First-principles data

## Ni3OF5 [P2/m]
r2SCAN+U results
average Bader charge of Ni: 1.51 e
average Bader charge of O: -0.77 e
average Bader charge of F: -0.75 e